First-principles data

Calculations on Br at the Σ5 (310)[001] symmetric tilt grain boundary in fcc Cu (substituting on the most compressed Cu site, one solute atom per 0.81 nm²) with DFT-r2SCAN (remark: this method missed its lab check) yield a segregation energy from substitutional solution in bulk copper (negative when the solute is bound) of -0.94 eV.